Computed values

B6P5As (space group Cm, monoclinic), [001], [010] shear strain component = +1.12%; BEEF-vdW; harmonic mean of the directional hole effective masses 0.282 m₀
Li2ZnSnS4 (space group P-42c, tetragonal); MACE-MPA-0 (machine-learned potential); lowest ω_opt(Γ) (< 0 if imaginary) 73.82 cm^-1
CF4 phase II, pressure: 1 GPa; DD-r²SCANH; theoretical energy gap 17.3 eV
AgCuSe6 (space group C2/m, monoclinic); DFT-LDA; DOS near EF (about ±0.2 eV) 0.352 states/eV per atom
TaMn2B4 (space group Immm, orthorhombic); r2SCAN meta-GGA; net magnetization 0.6 μB/atom
ZrRhAu (space group I4mm, tetragonal); N12; DOS near EF (about ±0.2 eV) 0.660 states/eV per atom; average Fermi velocity 2.960 10⁵ m/s
La2ScGaO6 (space group C2/m, monoclinic); HSE06 hybrid DFT; theoretical smallest direct gap 5.759 eV; harmonic mean of the directional hole effective masses 1.202 m₀
Ga7AlS8 (space group P3m1, trigonal); DFT-LDA; harmonic mean of the directional hole effective masses 0.587 m₀
InBi4Se7 (space group P-3m1), -2% biaxial strain in the (0001) plane; r²SCAN+D3(BJ); strain-induced change in total energy 4.068 meV per atom; mean in-plane normal stress in the tension-positive convention -1.375 GPa
Hf4CrCN4 (space group I4mm, tetragonal); DFT (PBEsol); mass density 12.45 g/cm^3; nearest-neighbor distance averaged over all atoms 2.158 angstrom; lattice parameter a 3.166 angstrom; c 22.21 angstrom; average nearest-neighbor distance at the 6-coordinate Hf site 2.241 angstrom
Fr2AsOF5 (space group I4mm, tetragonal), pressure: 4.5 GPa; r²SCAN+D3(BJ); theoretical smallest direct gap 4.060 eV
LiNa2VSe4 (space group I-42m, tetragonal); r2SCAN meta-GGA; harmonic mean of the directional hole effective masses 0.726 m₀
CoPtPd2 (space group Pmmm); r2SCAN meta-GGA; net magnetization 0.8 μB/atom
CaBF5 (space group Pmn21, orthorhombic); SevenNet-0 (machine-learned potential); heat of formation -3.2 eV per atom
Pb2SeBr2 (space group R-3m, rhombohedral), uniaxially strained by -1.2% along [1-100]; rev-vdW-DF2; mean atomic volume 33 Å³ per atom
BiAs3Se6 (space group P21/m, monoclinic), -0.75% equibiaxial strain in (001); PET-MAD-S 1.6 (machine-learned potential); mean atomic volume 27 Å³ per atom
Co5Ti6 (space group Immm, orthorhombic); r²SCAN+rVV10; heat of formation -0.2 eV per atom
Cu2ZnGeTe4 (space group Aem2, orthorhombic); DFT (PBEsol); mean atomic volume 27 Å³ per atom
Cd3SnSi2O8 (space group C2/m, monoclinic); DFT (PBEsol); mean atomic volume 14 Å³ per atom
SrZnBiF (space group P4/nmm), +1.5% biaxial strain in the (001) plane; HSE06 hybrid DFT; mean atomic volume 23 Å³ per atom
ZrSSe (space group P63mc, hexagonal); LDA+SOC; electron effective mass 0.64 m₀
In8Se3 (space group R-3m); rev-vdW-DF2; mean atomic volume 27 Å³ per atom
OsO4 (space group I-42m, tetragonal); r²SCAN+D3(BJ); G_VRH 10.51 GPa; E_Hill 25.35 GPa; elastic modulus C11 29.00 GPa; elastic modulus C12 1.84 GPa; elastic modulus C13 10.62 GPa
Hf3Cr2C4N (space group R3m, rhombohedral); HSE06 hybrid DFT; net magnetization 0.5 μB/atom
RbBaP (space group F-43m, cubic); DFT-LDA; elastic modulus C44 7.59 GPa; Poisson's ratio (Hill) 0.331; aggregate compressional wave velocity VP 3.239 km s⁻¹; transverse sound velocity vt of the polycrystalline aggregate 1.628 km s⁻¹; Debye temperature from elastic wave velocities 164.4 K
La3B2C2As2 (space group C2/m, monoclinic); SCAN; DOS near EF (about ±0.2 eV) 0.255 states/eV per atom
ZnSe, [110], [001] shear strain component = +2.4%; DFT (PBEsol); theoretical energy gap 1.2 eV; vs lab value: unstrained ZnSe (F-43m): band gap 2.58 eV (298 K, direct)
Mo3PtB4 (space group Pmmm, orthorhombic), uniaxially strained by +1% along [100]; DFT (PBEsol); mean atomic volume 10 Å³ per atom
C12H10Cl2CdN2O4 (space group P-1, triclinic); MACE-MPA-0+D3(BJ) (machine-learned potential) (remark: doubtful: it relaxed to a cell whose proportions differ from the given one's by over 8%); heat of formation -0.5 eV per atom
Bi2TeO6 (space group Cmce, orthorhombic); r2SCAN meta-GGA; mean atomic volume 13 Å³ per atom
Ag7Cu (space group Pmmm, orthorhombic); DFT (PBEsol); mean atomic volume 16 Å³ per atom
CrRuP (space group Pnma, orthorhombic), +1.6% equibiaxial strain in (001); PBEsol+DMFT; maximum long-time d-shell magnetic moment in the paramagnetic phase 3.364 μ_B; largest instantaneous d-shell magnetic moment 3.637 μ_B